sodium aurate (C2/m), (100) face, 8.9 Å thick film; MACE-MPA-0 (machine-learned potential); surface energy 0.3 J/m2
WMoS2Se2 (P-6m2), substitutional Sb impurity at the W site, site fraction 1/4; r2SCAN+rVV10; substitution energy 4.9 eV
Ni3Cu2Al5 intermetallic (P4/mmm), (110) face, 8.3 Å thick film; DFT-PBE; density of states within about 0.2 eV of the Fermi level 0.397 states/eV per atom
Y3Sc5N8 (yttrium scandium nitride) (Cmm2), substitutional C impurity at the N site (site 4 of 4), 12.5% C substitution; DFT (LDA); calculated gap between filled and empty levels 0.000 eV
WMo3Te4SSe3 (Pm); r2SCAN+rVV10; volume 23 Å³/atom
Sc5InN6 (scandium indium nitride) (C2/m); DFT (LDA); calculated band gap 0.5 eV
NbW2S4Se2 (Cm), sheet, 1 layer; PBE+D3(BJ); cleavage energy 0.6 J/m2
CaCoAuAl9 intermetallic (P-6m2); DFT-PBEsol; lattice constant a 8.041 Å; lattice constant c 3.878 Å
AuAlC2N4 (C2/m); DFT-PBE (remark: doubtful); formation energy -0.1 eV/atom
TiSn2SiO8 (P3m1); DFT-PBE (remark: doubtful: it includes the strain energy of another functional's geometry); formation energy -2.1 eV/atom
ordered Sn0.5Ge0.25Si0.25 (P3m1), neutral Si-on-Sn antisite (next to 3 Ge and 1 Si), 32-atom host supercell, chemical potentials taken from the elemental phases; rev-vdW-DF2; formation energy 0.1 eV
In2SbAs (Cm); DFT-PBEsol; lattice constant a 7.706 Å; lattice constant b 13.38 Å; lattice constant c 7.701 Å; density 5.665 g/cm³; mean distance to the nearest neighbour 2.683 Å; β of the conventional cell 109.2 °